Computed values

Calculations on the Ti(Zr)–La(Zr) center in monoclinic zirconia (P2₁/c, no. 14) (charge -2, spin 1/2, about C1 symmetry, nucleus: Zr with 7 O at 2.06 to 2.23 Å, 3.27 Å from the atom with the most spin) with DD-PBE0 on HSE06 geometries (remark: not checked against measurements) yield a quadrupole interaction constant eQV_zz/h for zirconium-91 of -25.9 MHz.

With HSE06 hybrid DFT, we obtain for the Ta(Hf)–Al(Hf) center in ordered Hf₀.₅Zr₀.₅O₂ (Pc, no. 7) (polar orthorhombic phase, Hf and Zr in alternate (001) planes, charge -1, spin 1/2, about C1 symmetry, nucleus: Zr with 7 O at 2.08 to 2.29 Å, 3.39 Å from the atom with the most spin) (remark: not checked against measurements) a quadrupole interaction constant eQV_zz/h for zirconium-91 of 31.9 MHz and an EFG asymmetry (V_xx − V_yy)/V_zz of 0.48.